lead selenide in No. 141
functional: r2SCAN+rVV10
theoretical lowest direct bandgap: 1.03 eV
measured: PbSe (rocksalt, Fm-3m): smallest direct gap 0.29 eV (300 K)

BeGaNS in No. 160
functional: HSEsol
theoretical lowest direct bandgap: 1.04 eV
ρ: 4.19 g cm⁻³
energy above the lowest-energy combination of other phases: 73 meV atom⁻¹

half-Heusler TiNiGe in F-43m
functional: r2SCAN meta-GGA
theoretical lowest direct bandgap: 1.64 eV

Li2ScAlS4 in No. 5
functional: r2SCAN meta-GGA
theoretical lowest direct bandgap: 2.21 eV

lead tellurite in No. 76
functional: r2SCAN meta-GGA
theoretical lowest direct bandgap: 3.48 eV

scheelite-type SrMoO4 in I41/a
functional: r2SCAN+U
theoretical lowest direct bandgap: 4.20 eV

potassium dititanate in No. 12
functional: r2SCAN meta-GGA
theoretical lowest direct bandgap: 3.81 eV

Mg2ZnN2 in No. 139
functional: r2SCANh
theoretical lowest direct bandgap: 1.46 eV
ρ: 3.99 g cm⁻³
energy above the lowest-energy combination of other phases: 71 meV atom⁻¹

YZnPO in No. 166
functional: HSE06 hybrid DFT
theoretical lowest direct bandgap: 2.07 eV
theoretical E_g (with SOC): 1.99 eV
ρ: 5.07 g cm⁻³
energy above the lowest-energy combination of other phases: -26 meV atom⁻¹

ordered BaIn1.5Ga0.5P2 in No. 156
functional: HSE06 hybrid DFT
theoretical lowest direct bandgap: 0.59 eV

KBaInMoO6 in No. 216
functional: HSE06 hybrid DFT
theoretical lowest direct bandgap: 3.68 eV

NaCu3O2 in No. 166
functional: r2SCAN+U
theoretical lowest direct bandgap: 1.74 eV